{"formula": "ordered Hf0.5Zr0.5O2", "sg": "Pc", "case": "Zr-site La adjacent to Hf-site Sr (La_Zr–Sr_Hf), polar orthorhombic phase, Hf and Zr in alternate (001) planes, charge 0, spin 1/2, about C1 symmetry, nucleus: Zr with 7 O at 2.11 to 2.19 Å, 2.14 Å from the atom with the most spin", "xc": "HSE", "remark": "the defect's images may have set the spin's place; the isotropic part lacks core polarization", "axial hyperfine parameter b of ⁹¹Zr (defined by A∥ = a + 2b) [MHz]": 0.31}